First-principles data

At the PBEsol level, tetragonal PtNi2CuAl4 [P4mm] shows a bulk modulus B0 of 167 GPa.
According to r²SCAN+D3(BJ), monoclinic C7H3F2N [P21/m] has a bulk modulus B0 of 11 GPa.
According to SevenNet-0 (machine-learned potential), tetragonal Sc4CGa2 [I4/mmm] has a bulk modulus B0 of 67 GPa.
At the MACE-MPA-0+D3(BJ) (machine-learned potential) level, tetragonal Rb2SCl4 [I4/mmm] shows a bulk modulus B0 of 15 GPa.
According to PET-OMat-S (machine-learned potential), orthorhombic Rh2CuNiAl2 [Cmmm] has a bulk modulus B0 of 111 GPa.
According to PBEsol, rhombohedral Rh4PdSi2 [R-3m] has a bulk modulus B0 of 222 GPa.
At the PET-OMAD-S (machine-learned potential) level, trigonal CsGeBiCl6 [P312] shows a bulk modulus B0 of 12 GPa.
At the PBEsol level, trigonal MgCd3Zn2S6 [P3m1] shows a bulk modulus B0 of 65 GPa.
According to PET-OMat-S (machine-learned potential), trigonal SnCd3STe3 [P3m1] has a bulk modulus B0 of 30 GPa.
According to EAM (force field), tetragonal ZrCoNi6 [P4/mmm] has a bulk modulus B0 of 163 GPa.
According to optB88-vdW, TiAgAl [P63/mmc] has a bulk modulus B0 of 111 GPa.
At the r2SCAN level, B2 TiRu [Pm-3m] shows a bulk modulus B0 of 231 GPa.